Computed values

Formula & System & Functional & Remark & Potential energy of interaction with the atoms 0.6 Å apart [eV] & Potential energy of interaction with the atoms 0.7 Å apart [eV] & Potential energy of interaction with the atoms 0.8 Å apart [eV] & Potential energy of interaction with the atoms 0.9 Å apart [eV] & Potential energy of interaction with the atoms 1 Å apart [eV] & Potential energy of interaction with the atoms 1.1 Å apart [eV] \\
\hline
isolated system of one neutral argon atom and one neutral rhodium atom & lowest electronic state found, relative to the separate atoms & scalar-relativistic PBE0 & not checked against measurements & 838.9 & 506.8 & 301.4 & 180.9 & 112.0 & 71.57 \\